Computed values

1. AlB<sub>2</sub>N<sub>4</sub>Sc in R3m: PET-OMAD-S (machine-learned potential) volume 8.9 Å³ per atom
2. HfS<sub>6</sub>TiZr in R3: DFT-LDA volume 19.7 Å³ per atom
3. PdCu3InBi in P-6m2, at 8 GPa: r²SCAN volume 15.9 Å³ per atom
4. Fe3CoPt3Ni5 in Pmm2, +3% biaxial strain in the (001) plane: GGA-PBEsol volume 12.2 Å³ per atom